Calculated properties

HSE06 gives Be2SnGeP4 in I-4, no. 82 a volume per atom of 18.5 A^3/atom.